Computed values

Cs2AgVS4 (Fddd) by r2SCAN+rVV10 -> maximum zone-center phonon frequency without the nonanalytic correction 478 cm^-1, position of the strongest Raman peak 403 cm^-1, scattering efficiency S of the strongest band at Raman shifts above 50 cm⁻¹ 677.6 10⁻⁹ per cm and steradian, total Raman dS/dΩ (non-LO modes with ω > 50 cm⁻¹) 2058.0 10⁻⁹ per cm and steradian, fraction of the total integrated Raman intensity in the strongest peak 33 %
Zr3N2 (Fddd) by PBEsol, quasi-harmonic to first order -> average linear thermal expansion coefficient at 300 K (PBEsol) 5.7 10⁻⁶/K, linear thermal expansivity α averaged from 300 K to 1000 K using the PBEsol functional 6.7 10⁻⁶/K, Grüneisen γ (PBEsol, 300 K) 1.37, PBEsol thermal pressure coefficient at 300 K 3.27 MPa/K